Calculations on Al(CH₃)ClI(ads) → Al(CH₃)I(ads) + Cl(ads) on Al₃Sc(111) with mixed Al/Sc termination with harmonic transition-state theory on RPBE//rev-vdW-DF2 yield a log10(k1/s⁻¹), forward step, T = 200 °C of 9.0, a log10(k1/s⁻¹), forward step, T = 300 °C of 9.6, a log10(k1/s⁻¹), forward step, T = 400 °C of 10.1, a common logarithm of the rate constant of the back reaction in s⁻¹ per site, at 300 °C and unit coverages of 9.3 and a common logarithm of the reaction probability per molecule striking the surface from the gas at 300 °C of 0.0.

Calculations on the jump of one solute V atom into a neighboring Au vacancy in Au (space group Fm-3m) (2.92 Å jump with fractional vector 0, 0.5, 0.5) with RPBE (remark: not checked against measurements; sensitive to the k-points; not relaxed in its magnetic state) yield an activation barrier for the jump of 0.78 eV.